Simulation summary

DFT (r2SCAN) predicts that the yttrium cobalt antimonide YCo4Sb2 in P4_2/mnm has a states at the Fermi level of 0.46 per eV per atom.